First-principles data

| Crystal | Space group | Case | Theory | Remark | Result |
|---|---|---|---|---|---|
| ScAuAg | P4/nmm | (100) surface, 8.8 Å film | r2SCAN | - | mean density of states in a window of roughly ±0.2 eV centred on E_F 0.544 states/eV per atom |
| ZrTaAlC(10-10) surface | P63mc | 8.2 Å film | HSE12s | - | mean density of states in a window of roughly ±0.2 eV centred on E_F 0.453 states/eV per atom |
| AgIn5 | - | film, in (110) orientation,, about 9 Å thick, with Cd for the outermost In | HSE06 | doubtful | mean density of states in a window of roughly ±0.2 eV centred on E_F 0.341 states/eV per atom |
| MoPt2Si2Ge | - | film, in (010) orientation,, about 9 Å thick (on the ordered crystal's own axes), with Ni for the outermost Si | optB88-vdW | - | mean density of states in a window of roughly ±0.2 eV centred on E_F 0.980 states/eV per atom |
| Y2Co2Zn | Immm | (100) surface, 8.1 Å film | PBEsol | - | mean density of states in a window of roughly ±0.2 eV centred on E_F 0.907 states/eV per atom |
| CaYRhGa(010) surface | Amm2 | 8.1 Å film | BEEF-vdW | - | mean density of states in a window of roughly ±0.2 eV centred on E_F 0.631 states/eV per atom |
| Ti5CrRh4 | P4/mmm | - | HSE12 | - | mean density of states in a window of roughly ±0.2 eV centred on E_F 0.264 states/eV per atom |
| IrRh | Pmmn | (110) surface, 8.8 Å film | HSE06 | - | mean density of states in a window of roughly ±0.2 eV centred on E_F 0.890 states/eV per atom |
| ThSb | - | film, in (110) orientation,, about 11 Å thick, with Gd for the outermost Th | PBEsol+SOC | - | mean density of states in a window of roughly ±0.2 eV centred on E_F 1.212 states/eV per atom; maximum atom-resolved spin moment 6.718 Bohr magnetons; magnitude of the largest atomic orbital magnetic moment 0.145 Bohr magnetons |
| SrLa4Se5 | I4/mmm | - | MS-B86bl | - | mean density of states in a window of roughly ±0.2 eV centred on E_F 0.525 states/eV per atom |
| Zr2TaGe2(101) surface | P4/mbm | 9.9 Å film | HSE06 | - | mean density of states in a window of roughly ±0.2 eV centred on E_F 0.436 states/eV per atom |
| Rh3BSn | P4/mbm | - | r2SCAN | - | mean density of states in a window of roughly ±0.2 eV centred on E_F 0.298 states/eV per atom |
| MnAuAg(110) surface | I4mm | 7.1 Å film | HSEsol | - | mean density of states in a window of roughly ±0.2 eV centred on E_F 0.319 states/eV per atom; spin polarization near the Fermi level -3.40 %; maximum atom-resolved spin moment 4.595 Bohr magnetons |
| CrRh(110) surface | P4/mmm | 7.4 Å film | v2-sregTM | - | mean density of states in a window of roughly ±0.2 eV centred on E_F 1.334 states/eV per atom; spin polarization near the Fermi level 52.27 %; maximum atom-resolved spin moment 3.437 Bohr magnetons |
| Ti5WRu6(001) surface | Immm | 19.4 Å film | r2SCAN+SOC | - | mean density of states in a window of roughly ±0.2 eV centred on E_F 0.556 states/eV per atom |
| RuRhCoAl | P3m1 | (11-20) surface, 6.8 Å film | r2SCAN+rVV10 | - | mean density of states in a window of roughly ±0.2 eV centred on E_F 0.758 states/eV per atom; spin polarization near the Fermi level -28.18 %; maximum atom-resolved spin moment 2.236 Bohr magnetons |